Computed values

compound & symmetry & system & theory & energy relative to the unstrained cell [meV/atom] & shear stress [GPa] \\
\hline
rhombohedral ordered In₀.₈Al₀.₂As₀.₈Sb₀.₂ & #160 & +1.5% shear strain between [1-100] and [11-20] & PET-MAD-S 1.6+D3(BJ) (machine-learned potential) & 0.485 & 0.387 \\